DFT results

Ca2NCl (P-3m1), (11-20) surface, 5.4 Å film | HSE06@PBE | ionization potential 3.3 eV
orthorhombic HfZrNbGeO₈ (#16) | LDA | calculated energy band gap 0.0 eV
trigonal CdHgTe₂ (#156), (11-20) surface plane, film thickness 4.6 Å | PBE (remark: doubtful: it includes the strain energy of another functional's geometry) | surface energy 0.2 J m⁻²
trigonal Sc₉B₃In₂Sn (#164) | r2SCAN | ρ 4.257 g/cm3 | ⟨dNN⟩ 2.529 Å | lattice parameter a 6.612 Å | c 8.092 Å | mean bond length at the In site for 12-fold coordination 3.304 Å | mean bond length at the Sn site for 12-fold coordination 3.308 Å
orthorhombic Bi₂Se₂IBr (#31) | r2SCAN | V/N 33 Å3/atom
tetragonal Fe₂AsI (#99), atomically thin sheet, 4 ML | PBE+rVV10L | mean density of states in a window of roughly ±0.2 eV centred on EF 0.589 states/eV per atom | spin polarization P close to the Fermi level -2.28 % | maximum atom-resolved spin moment 2.450 Bohr magnetons
trigonal NiCdSn₂ (#164), (10-10) surface plane, film thickness 7.3 Å | PBE | work function 4.2 eV
CdHgSSe (R3m), (11-20) surface, 4.3 Å film | PBE | electron affinity (EA) 4.1 eV